Simulation summary

We ran r²SCAN on Y11Ni4In9(110) (space group Cmmm) (top layer half a layer of Y, then YIn) and found that its surface energy is 1.1 J/m2. We ran r²SCAN on BaCaAg(010) (space group P21/c) (top layer Ca, then Ba) and found that its surface energy is 0.5 J/m2. When MnNb3S6(0001) (space group P6322) (top layer half a layer of Mn, then 3 S) is calculated with r²SCAN, the surface energy is 0.6 J/m2. We ran r²SCAN on CsCl-type RhIn(110) (space group Pm-3m) (top layer RhIn, then RhIn) and found that its surface energy is 1.2 J/m2. We ran r2SCAN+rVV10 on K2GeAs2(130) (space group Ibam) (top layer K, then As and As) and found that its surface energy is 0.3 J/m2. We ran r2SCAN+rVV10 on the (110) surface of GeSiS3 (space group P21/c) (ending in Ge over 2 S) and found that its surface energy is 0.3 J/m2. We ran r²SCAN on tetragonal YOF(100) (top layer YOF, then YOF) and found that its surface energy is 1.2 J/m2. When LiSr2Si3(010) (space group Fddd) (top layer Li (out of LiSi2), then Si, 2 Si (out of LiSi2), 4 Sr, LiSi2, Si, Si, LiSi2 and 4 Sr) is calculated with r²SCAN, the surface energy is 0.9 J/m2. We ran r2SCAN+rVV10 on ThBi2(101) (space group P4/nmm) (top layer Bi, then Bi and Th) and found that its surface energy is 1.1 J/m2. We ran r²SCAN on Ta2Mo2C3(201) (space group C2/m) (top layer Mo, then C) and found that its surface energy is 2.1 J/m2. When Sc3As2Te(10-10) (space group P63/mmc) (top layer 0.5 Te (out of ScTe), then Sc (out of ScAs), As (out of ScAs), ScTe0.5 (out of ScTe) and ScAs) is calculated with r²SCAN, the surface energy is 0.9 J/m2. When the (01-12) surface of shandite (Ni3Pb2S2) (top layer half a layer of NiPb2, then S) is calculated with r²SCAN, the surface energy is 0.8 J/m2. We ran r²SCAN on the (210) surface of YbNi (space group Pnma) (ending in Ni over Yb) and found that its surface energy is 1.1 J/m2. We ran r²SCAN on CaPdIn2(001) (space group Cmcm) (top layer In, then CaPd) and found that its surface energy is 1.1 J/m2. We ran r²SCAN on NdAuSn(10-10) (space group P63mc) (top layer half a layer of Nd, then AuSn) and found that its surface energy is 1.3 J/m2. We ran r²SCAN on the (310) surface of Hf4TiN5 (space group I4/m) (ending in Hf4TiN5 over Hf4TiN5) and found that its surface energy is 1.6 J/m2.